[GGA-PBEsol] AlN:Zn,Hf (25 and 25 cat%, respectively), layered hexagonal structure with the layers fixed flat, stress-free, one quasi-random Al24Zn12Hf12N48 cell (remark: not checked against measurements): energy relative to the wurtzite-type (B4) structure = 89.6 meV per formula unit
[DFT-LDA] rock salt Al0.67Sc0.33N with Ga on 16.7% of the cation sites, stress-free, one quasi-random Al24Sc16Ga8N48 cell (remark: the same calculation in r2SCAN+rVV10 missed its lab check): energy relative to the wurtzite-type (B4) structure = 92.2 meV per formula unit
[r2SCAN+rVV10] zinc-blende-type AlN alloyed with Ca and Ta at cation fractions of 25% and 12.5%, respectively, stress-free, one quasi-random Al30Ca12Ta6N48 cell (remark: not checked against measurements): energy relative to the wurtzite-type (B4) structure = 52.9 meV per formula unit
[DFT-LDA] AlN:Ca,Zr (8.33 and 8.33 cat%, respectively), layered hexagonal structure with the layers fixed flat, stress-free, one quasi-random Al40Ca4Zr4N48 cell (remark: not checked against measurements): energy relative to the wurtzite-type (B4) structure = 148.5 meV per formula unit
[r2SCAN+rVV10] B1-phase Al0.83Sc0.17N with Y occupying 16.7% of cation sites, stress-free, one quasi-random Al32Sc8Y8N48 cell (remark: this method missed its lab check): energy relative to the wurtzite-type (B4) structure = 206.6 meV per formula unit
[r²SCAN] AlN in the flat-layer P6_3/mmc-type hexagonal structure (planarity imposed), 25% of cation sites occupied by Y, stress-free, one quasi-random Al36Y12N48 cell (remark: not checked against measurements): energy relative to the wurtzite-type (B4) structure = 241.9 meV per formula unit
[HSE06 on r2SCAN+rVV10 geometries] Mg-doped zincblende Al0.67Sc0.33N (6.25% cation substitution) with charge-compensating vacancies on 2.08% of the N sites, stress-free, one quasi-random Al29Sc16Mg3N47 cell (remark: not checked against measurements): energy relative to the wurtzite-type (B4) structure = 134.1 meV per formula unit
[r²SCAN] sphalerite-structure Ga0.75Sc0.25N:In (4.17 at.% of cations), stress-free, one quasi-random Ga34Sc12In2N48 cell (remark: not checked against measurements): energy relative to the wurtzite-type (B4) structure = 53.5 meV per formula unit
[r2SCAN+rVV10] sphalerite-structure GaN:Dy (25 at.% of cations), stress-free, one quasi-random Ga36Dy12N48 cell (remark: not checked against measurements): energy relative to the wurtzite-type (B4) structure = 73.8 meV per formula unit
[DFT-LDA] AlN in the flat-layer P6_3/mmc-type hexagonal structure (planarity imposed), 33.3% of cation sites occupied by Yb, stress-free, one quasi-random Al32Yb16N48 cell (remark: not checked against measurements): energy relative to the wurtzite-type (B4) structure = 140.2 meV per formula unit
[r²SCAN] rock salt AlN with O on 12.5% of the anion sites and compensating vacancies on 4.17% of the cation sites, stress-free, Al46N42O6 cell (remark: the same calculation in r2SCAN+rVV10 missed its lab check): energy relative to the wurtzite-type (B4) structure = 300.4 meV per formula unit
[DFT-LDA] AlN:Mg,Ta (4.17 and 2.08 cat%, respectively), layered hexagonal structure with the layers fixed flat, stress-free, one quasi-random Al45Mg2TaN48 cell (remark: not checked against measurements): energy relative to the wurtzite-type (B4) structure = 148.3 meV per formula unit